| Crystal | Space group | System | Theory | Result |
|---|---|---|---|---|
| FeMoB | P-62m | - | PBEsol | net magnetic moment 0.4 μB/atom |
| HgCd2STe2 | Imm2 | - | PET-MAD-S 1.6+D3(BJ) (machine-learned potential) | formation energy -0.5 eV/atom |
| In4BrCl3 | Cm | - | HSE06@PBE | calculated band gap 1.7 eV |
| Zn4MnSe5(11-20) surface | R3m | 8.2 Å thick film | r²SCAN | ionization energy 5.5 eV |